Simulation summary

BEEF-vdW predicts that Ag3Au2Ca2 (#12) has an average DOS within approximately ±0.2 eV of the Fermi level of 0.310 states/eV per atom.

DFT-LDA gives AuInS2 (P42/m) (remark: doubtful: it relaxed to a cell whose proportions differ from the given one's by over 8%) an E_f of -0.32 eV per atom.